Calculated properties

Cu2ThSi2(100) surface in I4/mmm, no. 139, 8.2 Å film / WC (remark: doubtful: it includes the strain energy of another functional's geometry) / surface energy per unit area: 1.8 J/m^2
Al3GaPAs3(11-20) surface in R3m, no. 160, 4.0 Å film / GGA-PBE / surface energy per unit area: 0.6 J/m^2
NbVO4(100) surface in Imm2, no. 44, 6.0 Å film / PET-OMat-S (machine-learned potential) / surface energy per unit area: 0.4 J/m^2
NiCoFe2(110) surface in Pmmm, no. 47, 4.1 Å film / GGA-PBE / surface energy per unit area: 2.0 J/m^2
LaYO3 in P3m1, (11-20) surface, 5.7 Å film / GGA-PBE (remark: doubtful: it includes the strain energy of another functional's geometry) / surface energy per unit area: 1.1 J/m^2
CrTiSb2(10-10) surface in P-3m1, no. 164, 7.0 Å film / PET-OMat-S (machine-learned potential) / surface energy per unit area: 0.9 J/m^2
MgTe in P63mc, (10-10) surface, 7.9 Å film / PBE+D3 (remark: doubtful: it includes the strain energy of another functional's geometry) / surface energy per unit area: 0.5 J/m^2
In in Fm-3m, (111) surface, 8.3 Å film / DFT-LDA (remark: doubtful: it includes the strain energy of another functional's geometry) / surface energy per unit area: 0.5 J/m^2; vs lab value: In (phase not stated): mean surface energy = 0.674 J/m² (high temperature, printed temperature unit doubtful)
BiS2(001) surface in C2/m, no. 12, 13.2 Å film / PW91 / surface energy per unit area: 0.1 J/m^2
Ti2ZrN3(110) surface in I4/mmm, no. 139, 4.4 Å film / GGA-PBE (remark: doubtful: it includes the strain energy of another functional's geometry) / surface energy per unit area: 1.3 J/m^2
wurtzite AlAs in P63mc, (10-10) surface, 10.5 Å film / GGA-PBE / surface energy per unit area: 0.6 J/m^2
ordered RuGe0.5Si0.5(001) surface in P2_1, no. 4, 4.8 Å film / GGA-PBE / surface energy per unit area: 2.0 J/m^2
MoNbAs2(010) surface in P2_1/m, no. 11, 3.5 Å film / PET-MAD-S 1.6 (machine-learned potential) / surface energy per unit area: 1.3 J/m^2
ordered NbAs0.5P0.5(010) surface in Imm2, no. 44, 6.8 Å film / GGA-PBE (remark: doubtful: it includes the strain energy of another functional's geometry) / surface energy per unit area: 2.4 J/m^2
Ti2NP(11-20) surface in R-3m, no. 166, 4.8 Å film / DFT-LDA (remark: doubtful: it includes the strain energy of another functional's geometry) / surface energy per unit area: 2.2 J/m^2
ZrSiTe in P4/nmm, (100) surface, 20.4 Å film / GGA-PBEsol / surface energy per unit area: 1.6 J/m^2
β-SbO2(001) surface in C2/c, no. 15, 11.7 Å film / GGA-PBE (remark: doubtful: it includes the strain energy of another functional's geometry) / surface energy per unit area: 1.3 J/m^2
D03 GaFe3(110) surface, 8.0 Å film / GGA-PBEsol / surface energy per unit area: 2.2 J/m^2
Nb2HfCN2(10-10) surface in P-3m1, no. 164, 5.5 Å film / MACE-MPA-0 (machine-learned potential) / surface energy per unit area: 2.3 J/m^2
MnFeNi2 in Pmmm, (110) surface, 6.0 Å film / DFT-LDA (remark: not the ground state; doubtful: it includes the strain energy of another functional's geometry) / surface energy per unit area: 3.2 J/m^2
MoTiSi4(110) surface in F222, no. 22, 8.2 Å film / GGA-PBE / surface energy per unit area: 2.3 J/m^2
ordered Sn0.5Ge0.5N(010) surface in Ima2, no. 46, 3.9 Å film / GGA-PBE / surface energy per unit area: 1.0 J/m^2
FeB-type TiSi in Pnma, (100) surface, 9.7 Å film / GGA-PBEsol / surface energy per unit area: 2.6 J/m^2
trigonal ZrLi2F6(10-10) surface, 4.3 Å film / PET-MAD-S 1.6+D3(BJ) (machine-learned potential) / surface energy per unit area: 0.5 J/m^2
NiHfGeSi(010) surface in P2_1/m, no. 11, 5.5 Å film / GGA-PBE (remark: doubtful: it includes the strain energy of another functional's geometry) / surface energy per unit area: 1.6 J/m^2
IrTaSi2(010) surface in Pmn2_1, no. 31, 11.2 Å film / revPBE (remark: doubtful: it includes the strain energy of another functional's geometry) / surface energy per unit area: 1.7 J/m^2
rocksalt BaO(110) surface in Fm-3m, no. 225, 7.9 Å film / PBE+D4 (remark: doubtful: it includes the strain energy of another functional's geometry) / surface energy per unit area: 0.8 J/m^2
FeSi-type CrSi(001) surface, 4.5 Å film / r²SCAN (remark: doubtful: it includes the strain energy of another functional's geometry) / surface energy per unit area: 1.9 J/m^2
Al5Zn2(100) surface in C2/m, no. 12, 14.1 Å film / SevenNet-0 (machine-learned potential) / surface energy per unit area: 0.6 J/m^2
ordered Zr1.5Ti0.5N(010) surface in Amm2, no. 38, 7.7 Å film / PET-OMat-S (machine-learned potential) / surface energy per unit area: 1.9 J/m^2
B2 AlRu(110) surface in Pm-3m, no. 221, 4.2 Å film / PET-MAD-S 1.6 (machine-learned potential) / surface energy per unit area: 2.5 J/m^2
ordered W0.75Mo0.25(010) surface in P2_1/m, no. 11, 8.9 Å film / PET-OMAD-S (machine-learned potential) / surface energy per unit area: 3.4 J/m^2